DFT results

According to hybrid DFT (HSE06), Pd substituting for Ir in D019 WIr3 (space group P63/mmc) (1 in 18) has a D(E) averaged from about 0.4 eV below to about 0.4 eV above E$_F$ of 0.447 states/eV per atom.
At the DFT (r2SCAN) level, In$_2$GaBi$_3$ (space group P2/m, no. 10) shows a D(E) averaged from about 0.4 eV below to about 0.4 eV above E$_F$ of 0.468 states/eV per atom.
At the DFT (r2SCAN) level, a neutral C interstitial in BaPt2InSn (space group P-1) (30-atom cell) shows a D(E) averaged from about 0.4 eV below to about 0.4 eV above E$_F$ of 0.505 states/eV per atom.
At the BEEF-vdW level, $\mathrm{Ga_{Sb}}$ in Mg$_3$Pd$_4$Sb (space group R-3m, no. 166) (1 in 4) shows a D(E) averaged from about 0.4 eV below to about 0.4 eV above E$_F$ of 0.337 states/eV per atom.
At the DFT (LDA) level, Mo$_2$VSe$_6$ (space group Cm, no. 8) shows a D(E) averaged from about 0.4 eV below to about 0.4 eV above E$_F$ of 0.424 states/eV per atom and a maximum atom-resolved spin moment of 0.001 μB.
At the DFT (PBEsol) level, neutral $\mathrm{P_{S}}$ in La$_3$P$_2$S (space group P-3m1, no. 164) (54-atom cell) shows a D(E) averaged from about 0.4 eV below to about 0.4 eV above E$_F$ of 0.289 states/eV per atom.
At the DFT (LDA) level, $\mathrm{Co_{Fe}}$ in UFeSi (space group Pnma, no. 62) (1 in 8) shows a D(E) averaged from about 0.4 eV below to about 0.4 eV above E$_F$ of 1.591 states/eV per atom, a net spin magnetization integrated over the cell of 0.000 μB and a maximum atom-resolved spin moment of 0.000 μB.
According to hybrid DFT (HSE06), neutral $\mathrm{V_{In}}$ (11-fold site) in Zr$_2$In$_9$ (space group P-3, no. 147) (33-atom cell) has a D(E) averaged from about 0.4 eV below to about 0.4 eV above E$_F$ of 0.341 states/eV per atom.